crystal; symmetry; theory; calculated minimum direct energy gap [eV]
EuSnSbO6; P312; hybrid DFT (HSE06); 3.34